Calculated properties

ordered Sc0.875Al0.125N (Cmmm) | DFT (r2SCAN) | mass density: 4.271 g/cc | average nearest-neighbor distance ⟨dNN⟩: 2.196 Å | length of lattice vector a: 6.295 Å | b-axis length: 8.898 Å | unit cell dimension c: 6.299 Å | average Al-site bond length (6 nearest neighbors): 2.169 Å
Ge8PbSn3 (P3m1), -0.75% equibiaxial strain in (11-20) | rVV10 | energy difference ΔE with respect to the unstrained lattice: 0.971 meV atom⁻¹ | mean biaxial stress (tension positive): -0.625 GPa